Relaxed structures from a DFT study of Si on P's site at the Ga core of the perfect 60° dislocation in GaP (F-43m)

They can include metastable forms and reference structures, such as a clean host or a free molecule. Learned potentials proposed many of the starting structures, and made any amorphous part.

The defect in the dipole's cell (Ga288P287Si, charge -1), relaxed in r2SCAN:
576
Lattice="18.2202 -18.9769 -0.8794 21.7806 18.9769 0.4988 0 0 15.4207" pbc="T T T"
P 23.831 -0.412 -0.205
Ga 25.964 0.48 -0.227
P 22.115 -3.564 0.006
Ga 17.616 -2.765 -0.012
Ga 24.331 -2.752 0.014
P 20.065 -6.722 0.146
Ga 22.281 -5.931 0.129
P 15.468 -3.604 0.07
P 19.86 -16.209 0.189
Ga 15.506 -15.419 0.244
Ga 22.146 -15.412 0.19
P 22.302 -13.038 0.218
Ga 24.574 -12.275 0.236
Ga 17.867 -12.25 0.244
P 17.907 -9.888 0.245
P 24.623 -9.878 0.215
Ga 20.121 -9.088 0.204
P 26.88 -6.644 0.195
Ga 15.635 -5.951 0.203
P 29.165 -3.285 0.191
P 15.654 -13.058 0.3
Ga 26.877 -9.067 0.255
Ga 29.133 -5.744 0.26
P 10.659 -0.66 0.267
Ga 13.528 -9.117 0.357
P 13.471 -6.79 0.36
Ga 11.183 -2.93 0.386
P 11.335 -9.893 0.477
Ga 31.628 -2.61 0.473
Ga 9.105 -6.136 0.586
P 38.898 -0.418 0.631
P 6.883 -6.791 0.69
P 9.095 -3.847 0.707
P 32.246 -0.294 0.713
Ga 34.555 0.43 0.666
Ga 4.982 -2.752 0.841
P 35.067 2.762 0.799
Ga 30.909 3.791 0.933
Ga 33.123 6.771 0.917
P 5.521 -0.431 1.035
Ga 7.869 0.297 1.045
Ga 1.177 0.422 1.007
Si 28.776 2.91 0.978
P 30.915 6.095 1.012
P 8.49 2.631 1.108
Ga 28.668 9.869 1.118
Ga 10.91 3.32 1.233
P 10.88 5.778 1.214
Ga 26.51 6.787 1.192
P 13.132 9.09 1.236
P 26.463 9.118 1.212
P 24.338 5.946 1.306
Ga 13.125 6.664 1.285
P 19.874 9.08 1.331
Ga 15.388 9.882 1.305
Ga 22.092 9.883 1.305
P 22.146 12.246 1.334
P 15.451 12.274 1.311
Ga 24.364 13.063 1.294
P 15.618 2.73 1.414
Ga 17.833 3.545 1.443
Ga 24.468 3.592 1.366
P 17.692 5.917 1.361
Ga 19.912 6.712 1.357
Ga 17.723 13.039 1.351
P 17.919 15.407 1.411
P 24.534 15.42 1.373
Ga 20.205 16.216 1.418
P 13.86 -0.511 1.501
P 22.31 2.754 1.456
Ga 16.009 0.371 1.597
P 20.516 -0.421 1.689
P 27.13 -0.374 1.748
Ga 22.684 0.407 1.679
P 18.754 -3.572 1.938
Ga 20.941 -2.768 1.905
Ga 29.059 0.819 1.941
P 25.558 -3.528 1.983
Ga 14.344 -2.811 1.979
Ga 27.81 -2.665 2.048
Ga 18.792 -15.406 2.124
Ga 21.194 -12.247 2.146
P 21.241 -9.876 2.134
Ga 23.48 -9.092 2.133
P 16.744 -6.742 2.131
P 23.44 -6.713 2.072
Ga 18.933 -5.932 2.066
Ga 25.675 -5.903 2.098
P 16.549 -16.231 2.157
P 18.955 -13.042 2.164
Ga 14.596 -12.245 2.242
P 27.997 -9.912 2.201
Ga 16.808 -9.095 2.178
P 30.265 -6.608 2.217
P 14.614 -9.903 2.27
Ga 12.368 -6.035 2.304
P 12.254 -3.714 2.292
Ga 10.222 -9.168 2.426
Ga 32.556 -5.877 2.353
P 32.717 -3.491 2.404
P 10.199 -6.861 2.487
Ga 35.065 -2.746 2.464
Ga 5.844 -5.973 2.64
P 35.584 -0.413 2.576
Ga 37.867 0.404 2.568
P 5.931 -3.634 2.744
Ga 8.143 -2.973 2.674
Ga 31.333 0.68 2.702
Ga 34.095 3.632 2.753
P 34.176 5.965 2.825
P 2.209 -0.398 2.93
P 31.903 2.954 2.851
P 8.761 -0.705 2.998
Ga 4.501 0.411 2.96
P 5.015 2.751 2.995
Ga 7.365 3.476 3.03
Ga 27.679 3.669 2.974
Ga 29.798 6.81 2.951
P 29.771 9.126 3.021
P 7.467 5.875 3.05
P 27.614 6.011 3.089
Ga 9.751 6.631 3.121
Ga 12.008 9.933 3.144
P 12.169 2.613 3.199
P 14.301 5.89 3.234
Ga 23.233 6.733 3.236
P 16.518 9.082 3.241
P 23.185 9.09 3.224
Ga 25.382 9.905 3.152
P 25.413 12.248 3.204
Ga 12.617 0.241 3.319
P 25.564 2.798 3.309
Ga 14.405 3.498 3.301
P 21.037 5.923 3.289
Ga 16.541 6.699 3.276
Ga 18.76 9.87 3.258
P 18.824 12.241 3.276
Ga 21.066 13.043 3.271
P 21.262 15.407 3.335
Ga 23.51 16.239 3.316
P 18.996 2.751 3.394
Ga 21.186 3.56 3.368
P 17.188 -0.425 3.573
P 23.835 -0.419 3.648
Ga 19.361 0.396 3.576
Ga 25.966 0.476 3.609
Ga 17.615 -2.767 3.844
P 15.466 -3.607 3.925
P 22.114 -3.567 3.863
Ga 24.33 -2.758 3.867
P 19.861 -16.209 4.044
Ga 22.147 -15.412 4.045
P 20.064 -6.723 4.002
P 26.879 -6.647 4.05
Ga 22.28 -5.933 3.984
P 29.166 -3.29 4.041
Ga 15.513 -15.419 4.1
P 22.302 -13.038 4.073
Ga 24.574 -12.276 4.092
Ga 17.868 -12.25 4.099
P 17.906 -9.888 4.101
P 24.622 -9.879 4.071
Ga 20.121 -9.089 4.06
Ga 26.877 -9.069 4.111
Ga 15.632 -5.954 4.058
Ga 29.132 -5.747 4.116
P 10.659 -0.66 4.123
P 15.655 -13.059 4.155
Ga 13.523 -9.123 4.211
P 13.468 -6.794 4.215
Ga 11.183 -2.93 4.241
P 11.327 -9.901 4.332
Ga 31.633 -2.625 4.328
Ga 9.104 -6.136 4.44
P 6.883 -6.792 4.543
P 38.899 -0.418 4.488
Ga 34.578 0.424 4.52
P 9.094 -3.847 4.562
P 32.282 -0.315 4.563
Ga 4.982 -2.751 4.696
P 35.078 2.758 4.657
Ga 30.898 3.802 4.798
Ga 33.116 6.762 4.77
P 5.521 -0.431 4.89
Ga 7.869 0.297 4.9
Ga 1.178 0.423 4.863
P 30.893 6.101 4.866
P 8.49 2.632 4.963
P 28.732 3.014 4.959
Ga 26.511 6.784 5.021
Ga 28.668 9.869 4.968
Ga 10.909 3.321 5.088
P 10.88 5.778 5.069
Ga 13.124 6.664 5.139
P 13.132 9.09 5.091
P 26.463 9.115 5.059
Ga 24.363 13.063 5.147
Ga 24.459 3.592 5.218
P 17.692 5.917 5.216
P 24.339 5.945 5.159
Ga 19.912 6.713 5.211
P 19.873 9.08 5.185
Ga 15.388 9.881 5.16
Ga 22.092 9.883 5.158
P 22.146 12.246 5.188
P 15.451 12.273 5.166
Ga 17.723 13.039 5.206
P 24.534 15.421 5.228
P 15.618 2.73 5.269
P 22.306 2.752 5.314
Ga 17.834 3.545 5.298
P 17.92 15.407 5.266
Ga 20.206 16.216 5.273
P 13.861 -0.511 5.357
P 20.52 -0.421 5.544
Ga 16.009 0.371 5.454
Ga 22.689 0.406 5.533
P 27.161 -0.331 5.582
P 18.754 -3.572 5.794
P 25.572 -3.507 5.838
Ga 14.344 -2.811 5.834
Ga 20.941 -2.768 5.761
Ga 29.083 0.882 5.776
P 23.447 -6.705 5.927
Ga 18.932 -5.932 5.922
Ga 27.828 -2.641 5.895
P 16.553 -16.231 6.014
Ga 18.795 -15.406 5.981
P 18.957 -13.041 6.019
Ga 21.196 -12.244 6.001
P 21.244 -9.872 5.99
Ga 16.807 -9.095 6.033
Ga 23.484 -9.086 5.988
P 16.743 -6.742 5.986
Ga 25.684 -5.89 5.953
Ga 14.597 -12.243 6.096
P 14.613 -9.902 6.125
P 27.998 -9.912 6.057
P 30.266 -6.61 6.073
P 12.254 -3.714 6.147
Ga 12.37 -6.034 6.159
Ga 32.557 -5.881 6.211
Ga 10.225 -9.163 6.282
P 10.2 -6.857 6.341
P 32.718 -3.497 6.263
Ga 35.067 -2.749 6.321
P 35.589 -0.417 6.438
Ga 37.871 0.403 6.427
Ga 5.844 -5.973 6.495
Ga 8.142 -2.973 6.529
Ga 31.365 0.685 6.514
P 5.931 -3.634 6.598
Ga 34.1 3.639 6.597
P 31.899 2.961 6.7
P 34.176 5.969 6.678
P 2.21 -0.398 6.785
Ga 4.502 0.411 6.816
P 5.016 2.751 6.85
Ga 29.803 6.829 6.816
P 8.761 -0.705 6.853
Ga 7.366 3.476 6.885
Ga 27.651 3.761 6.899
P 7.468 5.875 6.906
P 29.772 9.14 6.877
P 27.605 6.073 6.952
Ga 9.751 6.631 6.977
Ga 12.008 9.932 7
Ga 25.382 9.904 7.002
P 12.168 2.613 7.053
P 14.301 5.891 7.089
P 21.037 5.923 7.143
Ga 16.54 6.7 7.13
Ga 23.233 6.735 7.089
P 16.518 9.083 7.096
P 23.185 9.09 7.078
Ga 18.759 9.87 7.112
P 18.824 12.241 7.131
P 25.413 12.247 7.057
Ga 21.066 13.043 7.125
Ga 12.616 0.241 7.174
P 25.569 2.808 7.157
Ga 14.403 3.498 7.156
Ga 21.183 3.561 7.224
P 21.262 15.406 7.19
Ga 23.51 16.24 7.17
P 18.995 2.751 7.25
P 17.191 -0.424 7.429
Ga 19.365 0.397 7.432
P 23.853 -0.408 7.501
Ga 25.988 0.487 7.463
P 22.12 -3.56 7.717
Ga 17.616 -2.766 7.7
Ga 24.337 -2.75 7.724
Ga 22.284 -5.928 7.839
P 15.467 -3.606 7.781
P 19.865 -16.21 7.899
Ga 22.15 -15.411 7.9
P 22.304 -13.037 7.928
Ga 24.575 -12.274 7.947
P 24.624 -9.876 7.926
Ga 20.122 -9.086 7.914
P 20.067 -6.72 7.857
P 26.88 -6.643 7.905
Ga 15.633 -5.953 7.914
P 29.167 -3.284 7.896
Ga 15.509 -15.418 7.95
P 15.654 -13.058 8.009
Ga 17.868 -12.249 7.953
P 17.907 -9.887 7.955
Ga 26.878 -9.066 7.966
Ga 29.134 -5.746 7.971
P 10.658 -0.66 7.977
Ga 13.524 -9.122 8.067
P 13.468 -6.793 8.07
Ga 11.183 -2.929 8.096
P 11.328 -9.899 8.188
Ga 31.628 -2.624 8.182
Ga 9.105 -6.135 8.296
P 38.902 -0.42 8.345
P 6.883 -6.787 8.399
P 9.094 -3.846 8.417
P 32.254 -0.305 8.409
Ga 34.565 0.426 8.37
P 35.068 2.76 8.506
Ga 4.982 -2.751 8.551
Ga 33.119 6.764 8.627
P 5.521 -0.431 8.746
Ga 1.18 0.422 8.72
Ga 30.909 3.806 8.659
P 30.895 6.104 8.723
Ga 7.869 0.298 8.755
P 8.49 2.632 8.819
P 28.749 3.002 8.799
Ga 28.668 9.875 8.827
Ga 10.91 3.321 8.944
P 10.88 5.778 8.925
Ga 26.5 6.807 8.896
P 13.132 9.09 8.947
P 26.46 9.132 8.919
P 24.336 5.951 9.016
Ga 13.125 6.663 8.995
P 19.873 9.081 9.04
Ga 15.389 9.88 9.016
Ga 22.091 9.885 9.013
P 22.146 12.247 9.043
P 15.452 12.272 9.023
Ga 24.363 13.065 9
P 15.615 2.73 9.123
Ga 24.462 3.599 9.079
P 17.691 5.917 9.071
Ga 19.911 6.714 9.065
Ga 17.724 13.037 9.063
P 17.921 15.404 9.123
P 24.534 15.422 9.082
Ga 20.207 16.214 9.129
P 13.86 -0.511 9.211
P 22.309 2.755 9.166
Ga 17.828 3.545 9.151
Ga 16.008 0.371 9.308
P 20.53 -0.417 9.399
P 27.162 -0.325 9.447
Ga 22.702 0.41 9.39
P 18.758 -3.569 9.649
Ga 20.945 -2.765 9.616
P 25.576 -3.502 9.695
Ga 14.344 -2.81 9.689
Ga 29.077 0.885 9.687
Ga 18.797 -15.405 9.832
P 21.246 -9.87 9.844
Ga 23.485 -9.084 9.843
P 16.745 -6.74 9.841
P 23.449 -6.701 9.782
Ga 18.935 -5.929 9.777
Ga 25.686 -5.886 9.809
Ga 27.832 -2.638 9.755
P 16.555 -16.231 9.861
P 18.958 -13.04 9.873
Ga 21.197 -12.243 9.856
P 27.998 -9.91 9.913
Ga 16.809 -9.093 9.888
P 30.265 -6.606 9.929
Ga 14.599 -12.241 9.951
P 14.615 -9.9 9.98
Ga 12.37 -6.033 10.014
P 12.254 -3.713 10.002
Ga 10.226 -9.162 10.139
Ga 32.557 -5.878 10.065
P 32.716 -3.492 10.117
P 10.201 -6.856 10.197
Ga 35.064 -2.748 10.175
P 35.578 -0.415 10.288
Ga 37.865 0.403 10.279
Ga 5.844 -5.972 10.352
Ga 8.143 -2.972 10.384
Ga 31.368 0.698 10.378
P 5.931 -3.633 10.454
Ga 34.106 3.643 10.453
P 34.178 5.972 10.535
P 2.211 -0.399 10.642
P 31.905 2.969 10.559
P 8.762 -0.705 10.708
Ga 4.502 0.411 10.672
P 5.016 2.751 10.706
Ga 7.366 3.476 10.741
Ga 27.654 3.759 10.741
Ga 29.804 6.83 10.677
P 29.773 9.141 10.733
P 7.468 5.876 10.761
P 27.606 6.072 10.805
Ga 9.751 6.632 10.832
P 12.169 2.613 10.909
P 14.302 5.89 10.945
Ga 23.228 6.737 10.947
P 23.183 9.093 10.933
Ga 12.008 9.934 10.855
Ga 25.377 9.916 10.86
P 25.411 12.256 10.913
Ga 12.617 0.241 11.029
P 25.569 2.812 11.013
Ga 14.404 3.498 11.012
P 21.034 5.925 10.997
Ga 16.541 6.699 10.986
P 16.519 9.082 10.952
Ga 18.76 9.869 10.969
P 18.825 12.24 10.987
Ga 21.067 13.042 10.982
P 21.262 15.406 11.047
Ga 23.51 16.238 11.027
P 18.989 2.751 11.1
Ga 21.175 3.562 11.073
P 17.19 -0.425 11.281
Ga 19.364 0.397 11.284
Ga 26.001 0.495 11.344
P 23.863 -0.402 11.363
P 15.467 -3.605 11.635
P 22.123 -3.557 11.573
Ga 17.616 -2.765 11.554
Ga 24.34 -2.744 11.582
P 20.069 -6.718 11.712
Ga 22.286 -5.925 11.694
P 19.86 -16.209 11.755
Ga 15.521 -15.418 11.8
Ga 22.147 -15.411 11.756
P 22.302 -13.037 11.783
Ga 24.574 -12.274 11.802
Ga 17.87 -12.247 11.808
P 17.909 -9.885 11.81
P 24.624 -9.875 11.781
Ga 20.124 -9.084 11.769
Ga 26.877 -9.065 11.822
P 26.88 -6.64 11.761
Ga 15.633 -5.953 11.768
Ga 29.133 -5.741 11.827
P 29.166 -3.279 11.756
P 10.659 -0.659 11.833
P 15.658 -13.057 11.863
Ga 13.525 -9.121 11.923
P 13.469 -6.792 11.925
P 11.33 -9.897 12.044
Ga 11.183 -2.929 11.952
Ga 31.626 -2.618 12.037
Ga 9.105 -6.134 12.152
P 38.896 -0.418 12.199
Ga 34.56 0.426 12.227
P 6.883 -6.788 12.255
P 9.095 -3.845 12.272
P 32.247 -0.302 12.268
Ga 4.983 -2.752 12.407
P 35.087 2.757 12.351
Ga 30.905 3.807 12.522
Ga 33.12 6.765 12.485
P 5.522 -0.432 12.601
Ga 7.87 0.297 12.611
Ga 1.176 0.423 12.574
P 28.744 3.014 12.633
P 30.897 6.106 12.581
P 8.491 2.632 12.674
Ga 28.668 9.873 12.686
Ga 10.91 3.321 12.799
P 10.881 5.778 12.779
Ga 26.496 6.813 12.75
P 13.132 9.09 12.802
P 26.457 9.137 12.769
Ga 24.441 3.598 12.93
P 17.692 5.917 12.927
P 24.333 5.951 12.869
Ga 13.125 6.664 12.85
Ga 19.912 6.713 12.923
P 19.874 9.08 12.896
Ga 15.389 9.882 12.871
Ga 22.092 9.884 12.871
P 22.147 12.246 12.9
P 15.451 12.274 12.878
Ga 17.723 13.039 12.918
Ga 24.364 13.063 12.86
P 24.535 15.42 12.939
P 15.618 2.73 12.979
P 22.291 2.753 13.012
Ga 17.833 3.545 13.008
P 17.918 15.407 12.978
Ga 20.205 16.216 12.984
P 13.861 -0.51 13.066
Ga 16.009 0.372 13.162
Ga 22.69 0.41 13.242
P 20.521 -0.419 13.25
P 27.181 -0.298 13.333
P 18.755 -3.57 13.503
Ga 14.344 -2.81 13.544
Ga 20.942 -2.766 13.47
P 23.45 -6.7 13.638
Ga 18.934 -5.93 13.631
P 25.58 -3.494 13.552
Ga 27.836 -2.617 13.617
P 16.547 -16.229 13.723
Ga 18.791 -15.405 13.69
P 18.956 -13.04 13.729
Ga 21.196 -12.243 13.711
P 21.246 -9.87 13.7
Ga 16.811 -9.091 13.742
Ga 23.485 -9.083 13.699
P 16.745 -6.739 13.696
Ga 25.687 -5.88 13.665
Ga 29.047 0.976 13.729
Ga 14.603 -12.237 13.805
P 14.618 -9.897 13.835
P 27.998 -9.912 13.767
P 30.265 -6.607 13.783
Ga 12.37 -6.033 13.869
Ga 32.556 -5.875 13.92
P 12.254 -3.713 13.857
Ga 10.225 -9.164 13.995
P 32.713 -3.489 13.973
Ga 35.062 -2.745 14.031
P 10.201 -6.857 14.052
P 35.573 -0.411 14.147
Ga 37.861 0.405 14.135
Ga 5.844 -5.973 14.208
Ga 8.143 -2.973 14.24
Ga 31.377 0.716 14.238
P 5.931 -3.634 14.31
Ga 34.132 3.647 14.294
P 31.947 2.979 14.4
P 34.186 5.976 14.389
P 2.21 -0.399 14.495
Ga 4.502 0.411 14.526
Ga 29.801 6.819 14.54
P 8.761 -0.705 14.564
P 5.015 2.751 14.56
Ga 7.366 3.476 14.595
Ga 27.632 3.765 14.569
P 7.467 5.875 14.616
P 27.597 6.078 14.65
P 29.773 9.134 14.59
Ga 9.751 6.631 14.687
Ga 12.008 9.934 14.709
Ga 25.382 9.904 14.722
P 12.17 2.613 14.764
P 25.544 2.806 14.848
P 14.301 5.89 14.8
Ga 16.541 6.699 14.842
Ga 23.232 6.734 14.805
P 16.518 9.082 14.807
P 23.185 9.09 14.79
Ga 18.76 9.87 14.824
P 18.824 12.241 14.842
P 25.413 12.248 14.771
Ga 21.066 13.043 14.837
Ga 12.617 0.241 14.884
Ga 14.405 3.498 14.867
Ga 21.184 3.56 14.935
P 21.037 5.923 14.854
P 21.262 15.406 14.901
Ga 23.51 16.239 14.882
P 18.995 2.751 14.96
P 17.19 -0.424 15.137
Ga 19.364 0.397 15.14
